| crystal | space group | system | functional | remark | enthalpy of formation [eV atom⁻¹] | expt. |
|---|---|---|---|---|---|---|
| IrCo₂Ni | P3m1 | - | MACE-MPA-0 (machine-learned potential) | - | 0.06 | - |
| ScY₂AlO₆ | R3 | - | SevenNet-l3i5 (machine-learned potential) | - | -3.29 | - |
| HfNb3WC5 | R3m | - | PBE | doubtful: it includes the strain energy of another functional's geometry | -0.53 | - |
| 3C-silicon carbide | - | - | PBEsol | - | -0.27 | formation enthalpy = -62.7 kJ/mol, or -0.325 eV/atom (3C, 298 K) |
| PdNiSi | P6₃/mmc | - | PBE | doubtful: it includes the strain energy of another functional's geometry | -0.48 | - |
| CoGe3 | P42/mnm | - | PBE | - | 0.10 | - |
| K₂VCS | P6̄m2 | - | r2SCAN | doubtful: it includes the strain energy of another functional's geometry | 0.03 | - |
| As₅SbSe₄Te₅ | Cm | - | LDA | - | -0.05 | - |
| ScV₂F₁₁ | I4/mcm | - | PBE+U | - | -3.27 | - |
| SiSn | I-4m2 | - | LDA | - | 0.28 | - |
| CaTiCo₁₀ | P6/mmm | - | PET-OMat-S (machine-learned potential) | - | 0.07 | - |
| TiVGe₂ | Pmm2 | - | WC | - | -0.34 | - |
| YGa₃Te₄ | I422 | - | PET-OMat-S (machine-learned potential) | - | -0.45 | - |
| Sr₂Ca₂Sb₂O | Imm2 | - | SevenNet-0 (machine-learned potential) | - | -1.60 | - |
| TiWCN | R3m | - | r2SCAN | doubtful: it includes the strain energy of another functional's geometry | -0.80 | - |
| Hg₂Zn₂S₃Se | P3m1 | - | SevenNet-0 (machine-learned potential) | - | -0.44 | - |
| Eu₃Co₅Ni₃Zn₄ | P6₃mc | - | PBE+U | - | -0.04 | - |
| Pb₂HfTiO₆ | P2₁/c | - | PBEsol | - | -2.46 | - |
| WMo₂SnSe₈ | P6̄m2 | - | LDA | doubtful: it includes the strain energy of another functional's geometry | -0.46 | - |
| ScLuTa2O8 | Imm2 | - | LAK | doubtful: it includes the strain energy of another functional's geometry | -3.59 | - |
| CaPbZrTiO₆ | Aem2 | - | PBEsol | - | -2.87 | - |
| SnSi₃ | Fmm2 | - | PET-MAD-S 1.6 (machine-learned potential) | - | 0.22 | - |
| PbSiCSn | P3m1 | - | r2SCAN | doubtful: it includes the strain energy of another functional's geometry | 0.43 | - |
| Ba₃Hf₃Al₂P₂ | P4̄m2 | - | r2SCAN+rVV10 | doubtful: it includes the strain energy of another functional's geometry | -0.04 | - |
| t-hafnium oxide | - | - | PBE | - | -3.51 | HfO2 (monoclinic, P21/c): formation enthalpy = -1144 kJ/mol |
| NbSiCSn | P3m1 | - | r2SCAN | - | 0.74 | - |
| AuCuIn2 | P-3m1 | - | revPBE+D3(BJ) | - | -0.01 | - |
| hexagonal diiron phosphide | - | spins ferromagnetic | PBEsol | - | -0.56 | Fe2P (P-62m): formation enthalpy = -161 kJ/mol (298 K) |
| RhAgCu₂ | Pmm2 | - | PET-OMat-S (machine-learned potential) | - | 0.17 | - |
| Fe₂CoPt | R3m | - | RPBE | doubtful: it includes the strain energy of another functional's geometry | -0.01 | - |
| GeBiInSe₄ | I4̄m2 | - | PBE | doubtful: it includes the strain energy of another functional's geometry | -0.24 | - |
| HfCu | P6̄m2 | - | MACE-MPA-0 (machine-learned potential) | - | 0.16 | - |